Task: estimate the DFT-PBEsol result for Zn3STe2 (P1) (remark: doubtful).
Answer: hole mass (harmonic mean over directions) 0.426 m_e